| Crystal | System | Method | Remark | Result |
|---|---|---|---|---|
| freestanding (010)-oriented ZrO2 thin film 6 cation layers thick, cut from the ferroelectric orthorhombic Pca2_1 phase | polar axis ∥ c, uncapped, 2×1 cell, Zr-site Sr doping in the surface cation plane, 1 Sr and 1 O vacancy per 54 Å² | one-shot HSE06 on r²SCAN+rVV10 orbitals and geometries | not checked against measurements | dopant solution energy (rocksalt SrO consumed, monoclinic ZrO2 formed) -1.061 eV per Sr |
| silicon- and cerium-codoped HfO2, space group Pbcn (No. 60), cation-site fractions 3.12% Si and 3.12% Ce | no applied stress, one SQS realization with cell contents Hf30SiCeO64 | PBEsol | not checked against measurements | energy relative to the polar orthorhombic Pca2_1 phase 45.9 meV per formula unit |
| amorphous gallium-zinc oxide (2:1 Ga:Zn) | O atom (bonded to 3 Ga; 3.88 Å from the defect) at interstitial H (charge +1; as a hydroxyl; nearest metals Ga at 2.5 Å, Zn at 2.6 Å, Ga at 3.2 Å, Zn at 3.3 Å and Ga at 3.3 Å) | r2SCAN | such values missed their lab check; a learned potential made the glass; includes a lasting rearrangement of the glass | C_Q(¹⁷O) 5.85 MHz; EFG tensor asymmetry 0.35 |
| clean monoclinic HfO2(-111) surface | C atom (bonded to 3 H and N; one of 5 alike) of intact adsorbed ZrCp(NMe2)3, coverage 0.76 × 10¹⁴ cm⁻² | PBEsol ΔSCF on r²SCAN+rVV10 geometries | not checked against measurements | C 1s core-level shift (CLS) referenced to C with 3 H and one N as bonded neighbors in an isolated ZrCp(NMe2)3 molecule -0.43 eV |